SrP (Immm, #71), at the lattice parameters of SrAs / PBEsol / lowest optical phonon at the zone centre (negative if imaginary): 104.6 cm⁻¹